Calculated properties

| Crystal | Case | Functional | Remark | gas-phase electronic component of the free-energy barrier at 25 °C [kJ/mol] | Continuum solvation contribution to ΔG‡ at 25 °C [kJ/mol] | ΔZPVE term in ΔG‡ (25 °C) [kJ/mol] | Thermal enthalpy term in the activation free energy at 25 °C [kJ/mol] | Entropy correction (-TΔS) to the Gibbs activation energy at 25 °C [kJ/mol] |
|---|---|---|---|---|---|---|---|---|
| Si–O scission in Si(OH)3-OH by H3PO4(aq) | 4 additional explicit water molecules, 1 M etchant, associative mechanism | ωB97M-V/SMD//B3LYP-D4 | this method missed its lab check | -49.7 | 55.0 | 6.0 | -4.7 | 60.9 |